compound  space group  case  theory  remark  result
H-terminated Si(100)-(2×1) (initially one H per dimer atom) with 1.7 H atoms per nm² replaced by Br  -  recoil ejection of SiBr from the surface, 1.18 nm² cell, 0 K, initial velocity along the outward normal given to the whole SiBr unit, which is anchored by 3 Si-Si bonds and whose Si sits 2.08 Å below the top atom  PBEsol on r2SCAN geometries  the same calculation in r2SCAN missed its lab check on differences between elements' cohesive energies  frozen-fragment dissociation energy for loss of neutral SiBr 6.42 eV
amorphous In-Ga oxide (In:Ga = 1:1)  -  O atom (bonded to 1 In and 2 Ga; 2.63 Å from the defect) at interstitial H (charge -1; as H on metal; nearest metals In at 1.7 Å, Ga at 2.7 Å, In at 2.8 Å, Ga at 2.8 Å and Ga at 3.4 Å)  HSE06 on r2SCAN geometries  such values missed their lab check; a learned potential made the glass; usually not the lowest form at this charge  electric quadrupole coupling constant C_Q of the O-17 nucleus 4.68 MHz
calcium-doped Zn0.67Mg0.33O, rocksalt phase, doping level 4.17% of cation sites  -  zero stress, one Zn30Mg16Ca2O48 special quasirandom structure (SQS)  LDA  the same calculation in HSE06 missed its lab check  calculated VBM–CBM gap (counting any defect levels) 1.90 eV
slab model of the orthorhombic Pca21 HfO2 (101) surface (free-standing, 8 cation layers)  -  polar direction c, surface excess of 1 O per 36 Å² on each side, as peroxo species  HSE06 on r2SCAN+rVV10 geometries  not checked against measurements; includes the effect of the field from its faces' net charge; the bare film is only metastable; it may have no barrier to the lower form; only metastable  adsorption energy per O atom as peroxide, relative to the bare film and O2 (negative if favorable) -0.206 eV
4H-SiC:Ti (P63mc, 1.56% of Si sites, [Ti] = 7.6×10²⁰ cm⁻³)  -  ordered neutral k-site dopants, 4 C neighbors, undoped-host lattice (r2SCAN), site sym. 3m, w/o SOC  HSE06 on r2SCAN geometries  not checked against measurements; another form is close in energy, and other methods may prefer it  free-carrier-to-dopant ratio n_free/N_dop (carriers in host bands) 0.00; calculated HOMO–LUMO gap of the doped supercell over the sampled k-points 3.102 eV
potassium interstitial in amorphous Mo2C  -  optimized from starting points in the largest free-volume pockets, avg. over sites  RPBE on r2SCAN geometries  not checked against measurements; a learned potential made the glass  solution energy referenced to bulk K 4.67 eV
lone Al adatom at a step of Nb(110) whose edge runs along a close-packed row  -  -  transition-state theory on PBEsol  the same calculation in r2SCAN+rVV10 missed its lab check on barriers  jump rate per path parallel to the step at its foot, 25 °C 750000 s⁻¹; jump rate per path parallel to the step at its foot, 100 °C 1.7e+07 s⁻¹; jump rate per path parallel to the step at its foot, 250 °C 6.1e+08 s⁻¹; jump rate per path parallel to the step at its foot, 400 °C 4.4e+09 s⁻¹
rhombohedral LaAlO3  R-3c  interstitial Li  r2SCAN  -  nearest-neighbour distance d_NN of Li (neighbour: O), charge +1 1.85 Å
CoSi2(111) (bare, Si-Co-Si termination)  -  Si atom (bonded to 3 H and N) of intact adsorbed SiH3(NMe2), 0.91 nm⁻² coverage  RPBE ΔSCF on r2SCAN+rVV10 geometries  its lab check passed, but had no case like this; at best metastable, as a reacted form is lower  Si 2p3/2 BE (vs. E_F, one-point calibration to experiment) 101.28 eV; ΔE_B(Si 2p3/2) relative to the substrate line 1.78 eV
α-cristobalite SiO2(101) with 4.9 Q³ silanols/nm²  -  surface O atom (bonded to Si, and to Al of the adsorbate; 0.3 Å below the adsorbate-free surface's top heavy atom) beside the adsorbed product of the step O-AlMeCl* + O3 → O-AlCl(CH2-OOOH)* (earlier: AlMe2Cl monomer binds at O-H and loses Me as CH4), 0.61 nm⁻² coverage  PBEsol ΔSCF on r2SCAN+rVV10 geometries  its lab check passed, but had no case like this; the product may have lower forms  E_B(O 1s) (adsorbate-free surface E_vac = 0, calibrated to one experimental line) 537.00 eV; ΔE_B(O 1s) relative to the substrate line -0.94 eV
CsCl-type RuAl Σ3 (111)[1-10] symmetric tilt boundary with Ni replacing Al  -  solute coverage 6.49 atoms/nm²  LDA + Landauer transport  the same calculation in r2SCAN missed its lab check on pure metals' clean boundaries; the functionals differ widely on the added resistance; the functionals differ on the solute's moment; may not be converged; its magnetic state is unsure  increase in resistance-area product over the clean boundary 0.25 fΩ m²; area-normalized resistance 1.74 fΩ m²; mean electron reflection probability 70.7 %; Landauer–Büttiker conductance per unit area 0.4065 ×10¹⁵ S/m²
4H-SiC  P63mc  Mg on Si's site next to interstitial F, 4H polytype, charge 0, spin 1/2, on the quasi-cubic site of Si, about Cs symmetry, nucleus: Mg with 1 F at 1.79 Å, 4 C at 2.02 to 2.29 Å and 3 Si at 2.56 to 2.64 Å, part of the defect, 2.19 Å from the atom with the most spin  r2SCAN on HSE06 geometries  the isotropic part lacks core polarization  isotropic HFCC of magnesium-25 1.89 MHz; ²⁵Mg axial hyperfine parameter b (A∥ = a + 2b) -2.88 MHz